Calculations on Al4PAs3 [Cm] with PET-MAD-S 1.6 (machine-learned potential) yield a lowest optical phonon at the zone centre (negative if imaginary) of 78.51 cm⁻¹. With PBEsol, we obtain for Nowotny–Juza lithium zinc nitride (biaxially strained by +1.6% in the (110) plane, cell otherwise fixed) a lowest optical phonon at the zone centre (negative if imaginary) of 308.6 cm⁻¹. With PET-OMat-S (machine-learned potential), we obtain for Ta3Co2NiSi3 [P3m1] a lowest optical phonon at the zone centre (negative if imaginary) of 65.85 cm⁻¹. Experimentally, unstrained CsH2PO4 (P21/m) has a refractive index of 1.524 (at 589 nm, greatest principal value, optical microscopy). With r²SCAN, we obtain for paraelectric caesium dihydrogen phosphate (-4.5% [001] uniaxial strain, lateral dimensions fixed) a lowest optical phonon at the zone centre (negative if imaginary) of -735.7 cm⁻¹, a mean electronic relative permittivity of 2.398 and a long-wavelength refractive index (mean over directions) of 1.548. Calculations on WMo$_{2}$Si$_{6}$ [C222, no. 21] with PET-MAD-S 1.6 (machine-learned potential) yield a lowest optical phonon at the zone centre (negative if imaginary) of 167.6 cm⁻¹. Calculations on Sc2Se3 [R-3m] with PET-OMat-S+D3(BJ) (machine-learned potential) yield a lowest optical phonon at the zone centre (negative if imaginary) of 66.24 cm⁻¹. With PBEsol, we obtain for SnWO$_{5}$ [Pmc2$_{1}$, no. 26] (-1% uniaxial strain parallel to [001]) a lowest optical phonon at the zone centre (negative if imaginary) of 37.35 cm⁻¹, a mean electronic relative permittivity of 3.896 and a long-wavelength refractive index (mean over directions) of 1.974. Calculations on SiGe7 [Amm2] with PBE yield a lowest optical phonon at the zone centre (negative if imaginary) of 59.00 cm⁻¹. Calculations on LaScIn2O6 [R32] with PBEsol yield a lowest optical phonon at the zone centre (negative if imaginary) of -233.8 cm⁻¹. Calculations on lithium tetrathiophosphate (Li$_{3}$PS$_{4}$) [I$\bar{4}$2m, no. 121] (+2% [110] uniaxial strain, lateral dimensions fixed) with PET-OMat-S (machine-learned potential) yield a lowest optical phonon at the zone centre (negative if imaginary) of 101.1 cm⁻¹. With MACE-MPA-0 (machine-learned potential), we obtain for Ag$_{4}$In$_{7}$Sn [P$\bar{4}$3m, no. 215] a lowest optical phonon at the zone centre (negative if imaginary) of 48.95 cm⁻¹. With PET-OMAD-S (machine-learned potential), we obtain for Pb$_{2}$CGe [R3m, no. 160] a lowest optical phonon at the zone centre (negative if imaginary) of 37.89 cm⁻¹. Calculations on lanthanum lutetium oxide (LaLuO$_{3}$) [P2$_{1}$/m, no. 11] with PBEsol yield a lowest optical phonon at the zone centre (negative if imaginary) of 79.71 cm⁻¹, a mean electronic relative permittivity of 4.605 and a long-wavelength refractive index (mean over directions) of 2.146. Calculations on TaPdGe [P4/nmm, no. 129] with PET-OMAD-S (machine-learned potential) yield a lowest optical phonon at the zone centre (negative if imaginary) of 76.24 cm⁻¹. Calculations on lutetium orthoaluminate (LuAlO$_{3}$) [R32, no. 155] with MACE-MPA-0 (machine-learned potential) yield a lowest optical phonon at the zone centre (negative if imaginary) of 148.4 cm⁻¹. With CHGNet 0.3.0 (machine-learned potential), we obtain for CoNiSi$_{4}$ [P4/mmm, no. 123] (under an applied pressure of 3 GPa) a lowest optical phonon at the zone centre (negative if imaginary) of -127.5 cm⁻¹. With PBEsol, we obtain for Sr2HfTiO6 [Pmm2] a lowest optical phonon at the zone centre (negative if imaginary) of -143.6 cm⁻¹. Calculations on Au$_{2}$SiS$_{3}$ [Cc, no. 9] with PET-OMat-S (machine-learned potential) yield a lowest optical phonon at the zone centre (negative if imaginary) of 20.37 cm⁻¹. With r2SCAN+rVV10, we obtain for tausonite (strontium titanium trioxide) (-1% uniaxial strain parallel to [110]) a lowest optical phonon at the zone centre (negative if imaginary) of -70.84 cm⁻¹. With PET-OMAD-S+D3(BJ) (machine-learned potential), we obtain for dibismuth tritelluride (Bi$_{2}$Te$_{3}$) [R$\bar{3}$m, no. 166] (-1.6% biaxial strain parallel to (0001)) a lowest optical phonon at the zone centre (negative if imaginary) of 45.76 cm⁻¹. Calculations on rhombohedral Sb [R-3m] (+2.25% biaxial strain in the (0001) plane) with PET-MAD-S 1.6 (machine-learned potential) yield a lowest optical phonon at the zone centre (negative if imaginary) of 108.2 cm⁻¹. In the lab, LiAlO2 (phase not stated) shows a refractive index of 1.6223 (at 589 nm, middle principal value). With LDA, we obtain for alpha-lithium aluminium oxide a lowest optical phonon at the zone centre (negative if imaginary) of 266.0 cm⁻¹, a mean electronic relative permittivity of 3.084, a long-wavelength refractive index (mean over directions) of 1.756 and a birefringence (extraordinary less ordinary index) of -0.049. With GFN1-xTB (tight binding), we obtain for Cu$_{3}$AgBr$_{4}$ [P$\bar{4}$3m, no. 215] a lowest optical phonon at the zone centre (negative if imaginary) of 48.66 cm⁻¹. With PET-MAD-S 1.6 (machine-learned potential), we obtain for a sheet of GeTe (+2% biaxial strain in its plane) a lowest optical phonon at the zone centre (negative if imaginary) of 60.60 cm⁻¹. Calculations on In$_{2}$AlAsSb$_{2}$ [Imm2, no. 44] (-1.5% biaxial strain parallel to (001)) with SevenNet-0 (machine-learned potential) yield a lowest optical phonon at the zone centre (negative if imaginary) of 43.65 cm⁻¹. With r2SCAN+D3(BJ), we obtain for a freestanding sheet of WSeTe (-1% in-plane biaxial strain) a lowest optical phonon at the zone centre (negative if imaginary) of 142.1 cm⁻¹. With EAM (force field), we obtain for CoAgCu$_{2}$ [C2/m, no. 12] a lowest optical phonon at the zone centre (negative if imaginary) of 86.52 cm⁻¹. With rSCAN, we obtain for a freestanding sheet of gallium monosulfide (GaS) (cell parameters taken from GaSe) a lowest optical phonon at the zone centre (negative if imaginary) of 72.35 cm⁻¹. With PBE, we obtain for Al$_{2}$AsP [P$\bar{4}$m2, no. 115] (-1.5% [110] uniaxial strain, lateral dimensions fixed) a lowest optical phonon at the zone centre (negative if imaginary) of 117.7 cm⁻¹ and a mean electronic relative permittivity of 8.748. Calculations on α-cristobalite silicon(IV) oxide [P4$_{1}$2$_{1}$2, no. 92] (shear strain of +0.75% between the [110] and [001] directions) with PBEsol yield a lowest optical phonon at the zone centre (negative if imaginary) of 33.11 cm⁻¹. With PBEsol, we obtain for ZrPtSi [Pnma, no. 62] (-1.5% biaxial strain parallel to (001)) a lowest optical phonon at the zone centre (negative if imaginary) of 80.44 cm⁻¹. With GFN1-xTB (tight binding), we obtain for AgCuCl$_{2}$ [P3m1, no. 156] (+3.6% biaxial strain parallel to (0001)) a lowest optical phonon at the zone centre (negative if imaginary) of 39.55 cm⁻¹.